First-principles data

Compound	Symmetry	Case	Method	E_strain [meV/atom]	σ_shear [GPa]
rhombohedral BiFeO₃	-	+4.5% shear strain between [1-100] and [0001]	PET-OMat-S+D3(BJ) (machine-learned potential)	3.990	2.200
In₃ScO₆	R-3	+5.4% shear strain between [11-20] and [0001]	r2SCAN	8.024	3.646